{"compound": "Ir₄ZrCaSi₄", "space_group": "No. 123", "system": "Pt substituting for Ir, substitution level 1/12", "method": "vdW-DF-cx", "remark": "doubtful: it includes the strain energy of another functional's geometry", "energy of substitution [eV]": 0.09}
{"compound": "Sr2MgPd4Sb3", "space_group": "P-4m2", "system": "neutral Pd vacancy (site 1 of 3), 30-atom cell", "method": "OFR2", "electronic density of states near the Fermi level (within about 0.4 eV) [states/eV per atom]": 0.450}